First-principles data

WC run on B4N3As in P-6m2, keeping the B4N3P lattice finished: hole mass (harmonic mean over directions) = 0.423 m_e
DFT-r2SCAN run on Zr4S5Se3, sheet finished: hole mass (harmonic mean over directions) = 0.236 m_e